First-principles data

Within r2SCAN+rVV10, RbLi2VS4 (space group Ama2) is found to have a number of 4p electrons per rubidium atom in filled states of 6.0, a mean energy of the filled rubidium 4p states measured from the valence band edge of -10.09 eV, a number of 3d electrons per vanadium atom in filled states of 3.8, a mean energy of the filled vanadium 3d states measured from the valence band edge of -2.42 eV, a number of 3p electrons per sulfur atom in filled states of 4.8 and a mean energy of the filled sulfur 3p states measured from the valence band edge of -1.90 eV.